Computed values

Task: estimate the r²SCAN on HSE06 geometries result for the W_Hf–La_Hf pair in monoclinic HfO₂ (charge -2, spin 3/2, about C1 symmetry, nucleus: Hf with 7 O at 2.01 to 2.25 Å, 3.87 Å from the atom with the most spin) (remark: hardly checked against measurements for such a metal; the isotropic part lacks core polarization).
Answer: ¹⁷⁷Hf Fermi contact hyperfine interaction 4.55 MHz and ¹⁷⁷Hf anisotropic hyperfine parameter b (A∥ = a + 2b) -0.36 MHz